First-principles data

Sc7In3N2 (scandium indium nitride) in I4/mmm, No. 139, temperature: 300; HSE; HSE06-BTE ratio of four-phonon to total scattering for heat-conducting modes at T = 300 K: 5.1 %; phonon mean free path at 50% cumulative lattice thermal conductivity at 300 K (BTE, HSE06): 60.8 nm
Ag2InBSe4 in I-4, No. 82; HSE; calculated minimum vertical gap between the valence and conduction bands: 1.63 eV
Sr2GeO4 in P-3m1; Boltzmann equation in the hybrid HSE06; HSE06 coherence fraction κC/(κP + κC) at 300 K: 15.83 %; lattice thermal conductivity anisotropy ratio κ_max/κ_min at 300 K (BTE, HSE06): 2.18; LTC in the most thermally resistive direction at 300 K from the phonon Boltzmann equation at the HSE06 level: 1.39 W/(m·K); mean relative phonon linewidth at 300 K (HSE06): 3.6 %; direction-averaged lattice thermal conductivity κ_lat at 300 K from the HSE06 phonon BTE: 1.93 W/(m·K)
InSbS4 in P2/m, No. 10; vdW-DF3-opt2; magnetic moment: 0.00 μ_B/atom
CaFe2O4-type SrIn2O4; DD-r2SCANH with spin-orbit coupling; Eg^dir − Eg (DD-r2SCANH): 0.06 eV
MgTi4O8 (magnesium titanium oxide) in F-43m, No. 216; r2SCAN, from the optical spectrum; plasma frequency ωp of the free electrons: 0.95 eV
LaLuO3 (lanthanum lutetium oxide) in Pnma, No. 62; r²SCAN; atomic volume: 14.7 A^3/atom
Tm4S3 (thulium sulfide) in R-3m, No. 166; r2SCAN+rVV10; mass density: 8.50 g cm⁻³; decomposition energy ΔEd (compound minus competing phases): 22 meV per atom; N(EF): 0.35 per eV per atom
Sc-Zr-Ru compound ScZrRu2 in Fm-3m, No. 225; r2SCAN, for the best-conducting or the mean polarisation (remark: above a zero of ε1 at 1.22 eV that is too damped to count); energy ħω_pl of the lowest plasma resonance (highest-conductivity or mean polarisation): 11.71 eV
Fe-Ga compound Fe3Ga2 in R-3m, No. 166; r²SCAN; E_f: -0.06 eV/atom
Mg2GaSbO6 (0001) surface in R3, No. 146; r²SCAN (remark: may be polar); γ_surf: 1.44 J/m^2
Ba-Al compound Ba5Al9 in R-3m, No. 166; r²SCAN; bulk elastic modulus: 39 GPa
In5Se8 (indium selenide) in F-43m, No. 216; r2SCAN+rVV10; Ep,mid/Ep,max of the three principal plasma energies: 1; solar absorptivity of a planar surface: 76 %; daylight transmittance at a film thickness of 10 nm: 73 %; plasmonic figure of merit −ε′/ε″ at 633 nm: 0.00; reflectance at 633 nm: 22 %; difference in reflectivity between polarization directions at a wavelength of 633 nm: 0 points
Cu8Si (copper silicide) in I4/mmm, No. 139; optB86b-vdW; E_f: -0.03 eV/atom
Sr4As2O in I4/mmm, No. 139; r2SCANh; magnetic moment: 0.00 μ_B/atom
Y2Hf2O5Se2 in I4/mmm, No. 139; r²SCAN; magnetic moment: 0.00 μ_B/atom
Sr9Bi3N2 (strontium bismuth nitride) in P-3m1, No. 164; r2SCAN+rVV10, from the Fermi surface; mean free-carrier plasma frequency ωpl: 2.06 eV
K4Au6S5 (potassium gold sulfide) in P-62c, No. 190; a photodiode's simulation (drift-diffusion, with HSE06's gap and carriers and r2SCAN+rVV10's spectrum); bandwidth × quantum efficiency: 0.00 GHz; QE at 850 nm: 0.00 %
PbSb2Te4 in R-3m, No. 166; vdW-DF-cx; magnetic moment: 0.00 μ_B/atom
In3Sb2Te in Immm, No. 71; r2SCAN+rVV10; mass density: 7.02 g cm⁻³; decomposition energy ΔEd (compound minus competing phases): 88 meV per atom; cohesive energy (E_coh): 2.86 eV/atom; N(EF): 0.38 per eV per atom
La-Ir-In compound LaIrIn2 in Cmcm, No. 63, (010) face; r²SCAN; γ_surf: 0.91 J/m^2
AgMgGaTe3 (silver magnesium gallium telluride) in C222_1, No. 20; r²SCAN; E_f: -0.57 eV/atom
MgCd7O8 (magnesium cadmium oxide) in P-6m2, No. 187; HSE; E_f: -1.21 eV/atom
Ti4GaN2 (titanium gallium nitride) in Cmcm, No. 63, (023) face; r²SCAN; γ_surf: 2.12 J/m^2
MgZrO3 (magnesium zirconium oxide) in R-3, No. 148; HSE; calculated bandgap: 6.31 eV
Mg-Ni-In compound Mg4NiIn in Immm, No. 71, (010) face, no spin; r²SCAN; vacuum work function: 3.57 eV
Cu2BeGeSe4 in I-4, No. 82; an independent-particle absorption spectrum (r2SCAN, shifted to HSE06's gap); calculated absorption onset relative to the band gap: 0.17 eV
La-Ni-Ga compound La2Ni3Ga in P6_3/mmc, No. 194; r²SCAN (remark: the magnetic order is undecided); magnetic moment: 0.05 μ_B/atom
Ba3WO6 (barium tungsten oxide) in Fm-3m, No. 225; r²SCAN; atomic volume: 17.3 A^3/atom
LiTi3O6 in C2/m; r²SCAN; modulus of rigidity: 84 GPa; elastic modulus (E): 211 GPa
Zr3S4 (zirconium sulfide) in Cmmm, No. 65; r²SCAN; atomic volume: 19.7 A^3/atom
BaTi2O5 (barium titanium oxide) in Cmcm, No. 63; HSE06, on the structure from r2SCAN, of the electrons alone, at long wavelengths; optical birefringence from the HSE06 hybrid functional: 0.111; HSE06 refractive index: 2.219